First-principles data

ZB indium monoarsenide, nickel at an interstitial site (Ni(i)) by DD-RSH-CAM -> closest nickel–arsenic distance, charge state +2 2.59 Å, closest nickel–arsenic distance, charge state +1 2.61 Å